Computed values

SiO₂(101) (α-cristobalite, 4.9 single silanols/nm²), reaction O-SiH3* + OH → O-SiH2* + H2O (hydrogen abstraction by a radical; following O-H* + SiH3(NiPr2) → O-SiH3* + HNiPr2; the grafted Si is bonded to one O of the surface), cell area 1.63 nm² / r²SCAN+rVV10 (remark: not checked against measurements; no saddle was found) / activation barrier (from the start of the path): 0.00 eV / overall barrier (largest rise from any state to a later one, desorption included): 0.64 eV
Si(100)-(2×1):H with one H per dimer atom, etch step (*Si)2(*SiH)SiI + I2(g) → (*Si)(*SiH)SiI2 + *SiI (I2 breaking the Si-Si back bond), cell area 1.18 nm² / HSE06-D3(BJ)//r²SCAN+rVV10 (remark: r2SCAN+rVV10 missed its lab check on barriers; a lower path may exist) / activation barrier (from the adsorbed state): 1.60 eV / transition-state energy (relative to the separated reactants): 1.01 eV / reverse barrier: 0.76 eV / overall barrier (largest rise from any state to a later one): 1.60 eV
OH/H-terminated Ge(100)-(2×1) (one of each per dimer, all OH on one side of the row), etch step (*Ge)2(*GeH)Ge(OH) + HCl(g) → (*Ge)2(*GeH)GeCl + H2O(g) (HCl replacing OH), the Ge whose 1.80 Å bond is severed, initially bonded to O (1.80 Å) and Ge (2.44, 2.45, 2.52 Å), simulation cell of 1.28 nm² / rev-vdW-DF2//r²SCAN+rVV10 (remark: r2SCAN+rVV10 missed its lab check on barriers; a higher saddle may lie on the way; a proton is already shared or passed in the adsorbed state; the saddle covers only a later part of the step) / activation barrier (from the adsorbed state): 0.13 eV
bare β-Si3N4(0001), reaction Ti(NMe2)3* → Ti(NMe2)2* + NMe2* (further dissociation; following Ti(NMe2)4 → Ti(NMe2)3* + NMe2*; the grafted Ti is bonded to three N of the surface), cell area 1.50 nm² / rev-vdW-DF2//r²SCAN+rVV10 (remark: not checked against measurements; the saddle may be that of another motion) / activation barrier (from the start of the path): 0.62 eV / reverse barrier: 0.02 eV